DFT results

| Formula | Symmetry | Functional | Remark | Energy of mixing from Sr6SnGeO2 and Ca6SnGeO2 in the P4/mmm structure [meV/atom] |
|---|---|---|---|---|
| Sr2Ca4SnGeO2 | Cmmm | DFT (r2SCAN) | doubtful: it includes the strain energy of another functional's geometry | 24.15 |